Computed values

With PBE, we obtain for PbFBr (space group P4/nmm, No. 129) a D_calc of 6.684 g/cc, an average nearest-neighbour interatomic distance of 2.861 Å, a lattice parameter a of 4.824 Å, a lattice parameter c of 6.535 Å and a F-site bond length averaged over the 4 nearest neighbours of 2.724 Å. Measurements on PbFBr (P4/nmm) find a = 4.188, c = 7.605 Å (tetragonal). Calculations on cubic TiSrO₃ ((001) plane strained biaxially by -1.6%) with PBE yield a D_calc of 5.087 g/cc, an average nearest-neighbour interatomic distance of 2.110 Å, a minimum first-shell coordination distance d_min of O of 1.939 Å, a maximum first-shell O–neighbour separation r_max of 1.991 Å and an out-of-plane strain ε⊥ for the (001) orientation of 1.053 %. As measured, unstrained TiSrO3 (isometric, Pm-3m) has a density of 5.13 g/cm³ (single crystal). Calculations on Zn₂CdS₃ (space group P3m1, No. 156) with PBEsol yield a D_calc of 4.483 g/cc, an average nearest-neighbour interatomic distance of 2.347 Å, a lattice parameter a of 3.882 Å, a lattice parameter c of 9.631 Å and a S-site bond length averaged over the 4 nearest neighbours of 2.391 Å. With PBE, we obtain for Cu₂PF (space group P-4m2, No. 115) a D_calc of 4.994 g/cc, an average nearest-neighbour interatomic distance of 2.207 Å, a lattice parameter a of 3.008 Å, a lattice parameter c of 6.508 Å and a P-site bond length averaged over the 4 nearest neighbours of 2.232 Å. Calculations on In3NSb2 (space group Immm) with PBE yield a D_calc of 6.907 g/cc, an average nearest-neighbour interatomic distance of 2.592 Å, a lattice parameter a of 3.273 Å, a b-axis lattice constant of 5.306 Å, a lattice parameter c of 16.67 Å and a Sb-site bond length averaged over the 6 nearest neighbours of 3.222 Å. Calculations on MgGeO₃ (space group R32, No. 155) with PBEsol yield a D_calc of 4.966 g/cc, an average nearest-neighbour interatomic distance of 1.933 Å, a lattice parameter a of 5.012 Å, a lattice parameter c of 13.37 Å and a Ge-site bond length averaged over the 6 nearest neighbours of 1.928 Å. In the lab, MgGeO3 (ilmenite, R-3) shows a density of 4.97 g/cm³. Calculations on BN (space group P6₃/mmc, No. 194) with rVV10 yield a D_calc of 2.248 g/cc, an average nearest-neighbour interatomic distance of 1.452 Å, a lattice parameter a of 2.516 Å and a d_min(B–any atom) of 1.452 Å. In experiments on BN (P63/mmc), the density is 2.27 g/cm³ (hexagonal, theoretical density) and a = 2.51, c = 6.69 Å (hexagonal, 293 K). With PBE, we obtain for V₂AgLaO₆ (space group P4/mmm, No. 123) a D_calc of 6.465 g/cc, an average nearest-neighbour interatomic distance of 2.065 Å, a lattice parameter a of 3.847 Å, a lattice parameter c of 7.716 Å and a V-site bond length averaged over the 6 nearest neighbours of 1.932 Å. Calculations on CrNbO2S2 (space group Cmmm) with PBE yield a D_calc of 4.612 g/cc, an average nearest-neighbour interatomic distance of 2.134 Å, a lattice parameter a of 6.543 Å, a b-axis lattice constant of 8.530 Å, a lattice parameter c of 3.110 Å and a Nb-site bond length averaged over the 2 nearest neighbours of 2.019 Å. Calculations on WMoC₂ (space group P3m1, No. 156) with PBEsol yield a D_calc of 10.26 g/cc, an average nearest-neighbour interatomic distance of 1.968 Å, a lattice parameter a of 3.093 Å, a lattice parameter c of 5.934 Å and a Mo-site bond length averaged over the 4 nearest neighbours of 2.023 Å. With PBE, we obtain for MoTe₂ (space group Pa-3, No. 205) a D_calc of 7.545 g/cc, an average nearest-neighbour interatomic distance of 2.793 Å, a lattice parameter a of 6.761 Å and a Mo-site bond length averaged over the 6 nearest neighbours of 2.793 Å. In experiments on MoTe2 (P63/mmc), the density is 7780 kg/m³, or 7.78 g/cm³. Calculations on SnS (space group P6₃mc, No. 186) with PBEsol yield a D_calc of 4.238 g/cc, an average nearest-neighbour interatomic distance of 2.745 Å, a lattice parameter a of 4.842 Å, a lattice parameter c of 5.819 Å and a d_min(Sn–any atom) of 2.745 Å. In experiments on SnS (orthorhombic, Pnma), the density is 5.22 g/cm³ (298 K).